orthorhombic lead hexafluorozirconate in Cmme, (110) surface plane, thickness t = 15.6 Å by r²SCAN+rVV10 => surface energy γ 0.54 J/m²
trigonal B₄P₃As in P3m1, (112̄0) surface plane, thickness t = 8.1 Å by DFT-PBEsol => surface energy γ 1.69 J/m²
SrMgLaIn in F-43m, (110) surface, 14.0 Å film by HSE03 (remark: doubtful: it includes the strain energy of another functional's geometry) => surface energy γ 0.64 J/m²
MgTiIrGa in F-43m, (110) surface, 10.9 Å film by GAM (remark: doubtful: it includes the strain energy of another functional's geometry) => surface energy γ 2.15 J/m²
SrAgP in P63/mmc, (11-20) surface, 8.7 Å film by DFT-PBEsol => surface energy γ 0.98 J/m²
trigonal lanthanum lutetium oxide in P3m1, (112̄0) surface plane, thickness t = 5.6 Å by SevenNet-0 (machine-learned potential) => surface energy γ 1.09 J/m²
TaTi2O6 in P42/mnm, (001) surface, 8.9 Å film by DFT-PBEsol => surface energy γ 1.22 J/m²
tetragonal TiW₈ in I4/mmm, (110) surface plane, thickness t = 20.1 Å by SevenNet-0 (machine-learned potential) => surface energy γ 2.97 J/m²
tetragonal Mg₃PtAu₂ in P4/mmm, (110) surface plane, thickness t = 9.0 Å by DFT-r2SCAN => surface energy γ 1.05 J/m²
D019 TiCo₃, (0001) surface plane, thickness t = 8.2 Å by BEEF-vdW (remark: doubtful: it includes the strain energy of another functional's geometry) => surface energy γ 2.13 J/m²
tetragonal FeIr₂Ni in I4̄m2, (100) surface plane, thickness t = 3.6 Å by DFT-r2SCAN (remark: doubtful: it includes the strain energy of another functional's geometry) => surface energy γ 2.52 J/m²
tetragonal Y₂AuAg₃ in P4mm, (110) surface plane, thickness t = 7.8 Å by SOGGA (remark: doubtful: it includes the strain energy of another functional's geometry) => surface energy γ 1.13 J/m²
tetragonal Ti₃Fe₂Pd in P4/mmm, (110) surface plane, thickness t = 8.1 Å by DFT-r2SCAN => surface energy γ 2.32 J/m²
Zr8Au in I4/mmm, (001) surface, 4.2 Å film by DFT-r2SCAN => surface energy γ 1.45 J/m²
cubic NbFe₂In in Fm3̄m, (110) surface plane, thickness t = 4.3 Å by PET-OMat-S (machine-learned potential) => surface energy γ 1.57 J/m²
tetragonal Y₂HfP₃ in I4/mmm, (001) surface plane, thickness t = 16.3 Å by DFT-r2SCAN => surface energy γ 0.82 J/m²
monoclinic Fr₂Zn₂Te₃ in C2/m, (010) surface plane, thickness t = 11.2 Å by DFT-HSE06 (remark: doubtful: the cell's symmetry or starting geometry may have kept it from a lower structure) => surface energy γ 0.12 J/m²
monoclinic RbAg₃Se₂ in C2/m, (100) surface plane, thickness t = 15.0 Å by DFT-HSE06 => surface energy γ 0.41 J/m²
Sc6MoAs2 in P-62m, (10-10) surface, 18.8 Å film by WC (remark: doubtful: it includes the strain energy of another functional's geometry) => surface energy γ 1.17 J/m²
L10 CoNi in P4/mmm, (110) surface plane, thickness t = 10.3 Å by TM (remark: doubtful: it includes the strain energy of another functional's geometry) => surface energy γ 3.04 J/m²
trigonal Cs₂CaCdI₆ in P3̄m1, (101̄0) surface plane, thickness t = 14.3 Å by DFT-PBEsol => surface energy γ 0.06 J/m²
Ir4CoAl5 in P4/mmm, (110) surface, 8.4 Å film by DFT-r2SCAN (remark: doubtful) => surface energy γ 2.22 J/m²
ScAlGe in C2/m, (100) surface, 4.1 Å film by DFT-r2SCAN => surface energy γ 1.10 J/m²
Hf6CoPd2 in Amm2, (010) surface, 13.7 Å film by PET-OMat-S (machine-learned potential) => surface energy γ 1.39 J/m²